## a-InGaZnO4 (cooling rate 3 K/ps), O atom (bonded to 2 In, 1 Ga and 1 Zn at 2.12 to 2.19 Å), melt-quench model no. 8, without defects
HSE06 on r2SCAN geometries results
remark: such values missed their lab check; a learned potential made the glass
¹⁷O quadrupole coupling constant (C_Q): -2.23 MHz